Within PBEsol ΔSCF on r2SCAN geometries, Cl on O's site next to a vacancy of O in monoclinic ZrO2 (P21/c) (charge -1, on the O site with 3 Zr at 2.05 to 2.16 Å, atom: Zr with 5 O at 2.13 to 2.34 Å and 1 Cl at 2.43 Å, 2.1 Å from the defect) (remark: such values missed their lab check, which had only other elements; less sure, as charge may have moved towards the hole) is found to have a Zr 3d core-level shift relative to the perfect crystal of -2.43 eV. Within HSE06 ΔSCF, a Zr atom (bonded to 6 O at 2.02 to 2.33 Å; 2.3 Å from the defect's centre; 1.5 Å into the orthorhombic Hf0.5Zr0.5O2 from the interface) at an O vacancy (charge 0; 0.4 Å into the orthorhombic Hf0.5Zr0.5O2 from the interface) in a stack of o-phase Hf0.5Zr0.5O2(100) on an amorphous SiO2 layer (remark: atoms' shifts narrowly missed their lab check; one small model of the interface; the alloy is an ordered stand-in) is found to have a Zr 3d core-level shift vs. the average line in pristine orthorhombic Hf0.5Zr0.5O2 of 0.13 eV.